First-principles data

| crystal | symmetry | case | method | remark | result | experiment |
|---|---|---|---|---|---|---|
| IrAl2 | Fm-3m | - | MACE-MPA-0 (machine-learned potential) | - | minimum optical phonon frequency ω<sub>min</sub> at the Γ point (imaginary modes negative) 221.3 cm⁻¹ | - |
| rocksalt beryllium telluride | - | - | GGA-PBE | - | mass density 5.910 g/cm3; average nearest-neighbor distance ⟨d<sub>NN</sub>⟩ 2.677 Å; unit-cell edge length a 5.355 Å; minimum Be–neighbor distance d<sub>min</sub> 2.677 Å | BeTe (zincblende, F-43m): density 5.09 g/cm³ (calculated (X-ray) density) |
| wurtzite cadmium telluride | P6<sub>3</sub>mc | - | Stillinger-Weber (force field) | - | arithmetic mean of the Voigt and Reuss shear moduli 19.95 GPa; modulus of elasticity (Hill average) 51.79 GPa; elastic stiffness constant C<sub>11</sub> 70.65 GPa; elastic stiffness constant C<sub>12</sub> 30.41 GPa; elastic stiffness constant C<sub>13</sub> 27.00 GPa; elastic stiffness constant C<sub>33</sub> 74.09 GPa | CdTe (F-43m): shear modulus 14.2 GPa; CdTe (phase not stated): Young's modulus 35.9 GPa (polycrystal, 77 K, hot-pressed Irtran) |
| WMo<sub>2</sub>S<sub>4</sub>TeSe | - | two-dimensional structure, -1.5% biaxial strain in its plane | GGA-PBEsol | doubtful | E<sub>vac</sub> − E<sub>VBM</sub> 5.14 eV | - |